Simulation summary

compound	system	theory	remark	IR intensity per cell from the dynamic dipole normal to the surface [km/mol]
α-cristobalite SiO2(101) with a single-silanol density of 4.9 nm⁻²	band of the Si-I stretch of I bonded to Si (mixed with the skeletal bend at SiH2 bonded to I and O; one mode per cell) at the reacting site after the step O-H* + SiH2I2 → O-SiH2I* + HI, 1.6 nm² supercell	GGA-PBEsol	not checked against measurements; the product may have lower forms; less sure, as it couples to atoms that were held	3.3